DFT results

1. V3W6Mo2 in C2/m: r2SCAN density 14.45 g/cc, formation energy ΔEcp relative to the most competing phases 14 meV/atom, cohesive energy per atom 6.73 eV atom⁻¹, DOS(EF) 0.42 per eV per atom
2. silver metaniobate (AgNbO3) in C2/m: r2SCAN density 5.80 g/cc, formation energy ΔEcp relative to the most competing phases -19 meV/atom, cohesive energy per atom 5.66 eV atom⁻¹; vs experiment: AgNbO3 (phase not stated): density = 6.8 g/cm³ (theoretical (X-ray) density)
3. ZrRhSn in Cm: r2SCAN density 8.47 g/cc, formation energy ΔEcp relative to the most competing phases -29 meV/atom, cohesive energy per atom 5.63 eV atom⁻¹
4. Cs4Te3SeS2 in P1: r2SCAN+rVV10 density 4.54 g/cc, formation energy ΔEcp relative to the most competing phases 14 meV/atom, cohesive energy per atom 2.95 eV atom⁻¹
5. SrZn(CN2)2 in Pnma: r2SCAN+rVV10 density 3.38 g/cc, formation energy ΔEcp relative to the most competing phases 47 meV/atom, cohesive energy per atom 5.33 eV atom⁻¹
6. Ca4SnTe5 in P4/nmm: r2SCAN+rVV10 density 4.76 g/cc, formation energy ΔEcp relative to the most competing phases 8 meV/atom, cohesive energy per atom 4.07 eV atom⁻¹
7. Fe3Ru3Al4Si6 in P-4n2: r2SCAN density 6.06 g/cc, formation energy ΔEcp relative to the most competing phases 60 meV/atom, cohesive energy per atom 5.17 eV atom⁻¹
8. NiCrO3 in P-1: r2SCAN+U density 5.50 g/cc, formation energy ΔEcp relative to the most competing phases 41 meV/atom